Calculated properties

rhombohedral MgTi(BO3)2 (R-3) | r²SCAN | net magnetic moment: 0.00 μB per atom
FeV2S4 (C2/m) | Meep, on r2SCAN | wire-grid extinction ratio at 365 nm: 24.7 dB | wire-grid transmittance at 365 nm: 67 %
OsPt2 (P-3m1), (01-11) surface | r2SCAN+rVV10 | work function: 5.61 eV
tetragonal Cd2PI (I-42d) | r2SCAN+rVV10 | calculated band gap: 1.57 eV
InTa7O19 (P-6c2) | Boltzmann equation in r2SCAN | share of the lattice thermal conductivity that is tunnelling between modes at 300 K by the Boltzmann equation in r2SCAN: 54.01 % | mean width of the phonons, as a share of their frequency, in r2SCAN at 300 K: 6.2 %
(331)-oriented cubic MgBeSi surface (F-43m) | r²SCAN | surface energy: 1.17 J/m²
orthorhombic RaPrCuS3 (Cmcm) | HSE | highest vibration at Γ, without the longitudinal shift, in HSE06: 314 cm⁻¹ | strength of the strongest infrared line in HSE06: 696 km/mol per formula unit | strength per volume of all the infrared lines in HSE06: 14.25 km/mol per Å³ | share of the strongest infrared line in the strength of all, in HSE06: 32 % | frequency of the strongest infrared line in HSE06: 166 cm⁻¹
hexagonal CaOs3B2 (P6/mmm) | r²SCAN | volume: 13.3 Å³ per atom
tetragonal BaRhGeH (P4/nmm) | r²SCAN | bulk modulus: 57 GPa
triclinic ordered Ga0.75Al1.25O3 (P1), temperature: 300 | Boltzmann equation in PET-MAD, on a structure that the potential relaxed and DFT didn't | share of the lattice thermal conductivity that is tunnelling between modes at 300 K by the Boltzmann equation in a learned potential: 2.86 % | share of the heat-carrying phonons' scattering that is by four-phonon collisions at 300 K by the Boltzmann equation in a learned potential: 2.9 % | free path beyond which half of the heat is carried at 300 K by the Boltzmann equation in a learned potential: 80.7 nm | lattice thermal conductivity along a at 300 K by the Boltzmann equation in a learned potential: 15.83 W/(m K) | lattice thermal conductivity along b at 300 K by the Boltzmann equation in a learned potential: 21.08 W/(m K) | lattice thermal conductivity along c at 300 K by the Boltzmann equation in a learned potential: 17.15 W/(m K)
orthorhombic RbKZn3Te4 (Ima2) | r2SCAN+rVV10 | net magnetic moment: 0.00 μB per atom
Ag2Mg5Cd3I18 (C2) | HSE | calculated band gap: 3.43 eV
monoclinic Sc3ZrN3 (Cm) | GGA-PBEsol | volume: 13.1 Å³ per atom
hexagonal Mg3Ti2AlB12 (P6mm) | r²SCAN | volume: 9.0 Å³ per atom
rhombohedral YOF (R-3m) | r²SCAN | density: 5.23 g/cm³ | energy above competing phases: -27 meV/atom | cohesive energy: 6.81 eV/atom [experiment: density = 5.23 g/cm³ (rhombohedral, powder, X-ray density, X-ray diffraction)]
monoclinic SrNiO3 (C2/m) | r2SCAN+U+rVV10 | volume: 11.4 Å³ per atom
orthorhombic YRhSi2 (Cmcm) | r2SCAN+rVV10 | plasma frequency along a: 5.49 eV | plasma frequency along b: 2.95 eV | plasma frequency along c: 6.39 eV | highest plasma frequency of any direction: 6.39 eV
AgSbTe2 (R3m) | r2SCAN+rVV10 | shear modulus: 8 GPa | Young's modulus: 23 GPa
orthorhombic CuPdO2 (Pmna) | r2SCAN+U | formation energy: -0.75 eV per atom
monoclinic MoO2 (P21/c), (010) surface | r²SCAN | surface energy: 1.68 J/m²
triclinic Sr3HgHf2ZrTiO12 (P1), temperature: 300 | Boltzmann equation in PET-MAD, on a structure that the potential relaxed and DFT didn't | share of the lattice thermal conductivity that is tunnelling between modes at 300 K by the Boltzmann equation in a learned potential: 44.56 % | share of the heat-carrying phonons' scattering that is by four-phonon collisions at 300 K by the Boltzmann equation in a learned potential: 11.2 % | free path beyond which half of the heat is carried at 300 K by the Boltzmann equation in a learned potential: 2.0 nm | lattice thermal conductivity along a at 300 K by the Boltzmann equation in a learned potential: 1.56 W/(m K) | lattice thermal conductivity along b at 300 K by the Boltzmann equation in a learned potential: 1.57 W/(m K) | lattice thermal conductivity along c at 300 K by the Boltzmann equation in a learned potential: 1.60 W/(m K)
half-Heusler ZrRuTe | r²SCAN | density: 8.53 g/cm³ | energy above competing phases: -53 meV/atom | cohesive energy: 5.58 eV/atom
trigonal Ga2OF4 (P-3c1) | r²SCAN | calculated band gap: 3.81 eV
monoclinic Os2GeP2S (Pm), temperature: 300 | HSE | lattice thermal conductivity along c at 300 K by the Boltzmann equation in HSE06: 35.66 W/(m K)
hexagonal ScPt2Ga4 (P63/mmc) | r²SCAN | net magnetic moment: 0.00 μB per atom
MgHg3As16 (P-1) | HSE | calculated band gap: 0.80 eV
monoclinic HfW2O8 (C2/c), wavelength: 193, thickness: 1200, diameter: 40, bias: 3, gap: HSE06, bands: semilocal | HSE06, with r2SCAN's spin-orbit correction | calculated band gap in the photodiode: 4.40 eV
ErReO5 (C2221) | PBE0 | density: 6.61 g/cm³ | energy above competing phases: 37 meV/atom
(10-11)-oriented hexagonal SrInGaAs2 surface (P63mc) | r²SCAN (remark: may be polar) | surface energy: 0.72 J/m²
hexagonal Y6FeSb2 (P-62m) | r²SCAN | shear modulus: 32 GPa | Young's modulus: 81 GPa
Li2Ge4S9 (Imm2) | r2SCAN+D4 | density: 3.01 g/cm³ | energy above competing phases: 29 meV/atom
cubic Ir2Si (Fm-3m) | LDA | shear modulus: 77 GPa | Young's modulus: 212 GPa